Computed values

(011) ordered Ga2Te1.75Se1.25 surface [Pm]
functional: r2SCAN+rVV10
surface energy: 0.49 J/m²